(11-20) AlNbCN surface [P3m1, No. 156], 6.4 Å film
functional: HSE06
electron affinity χ: 3.35 eV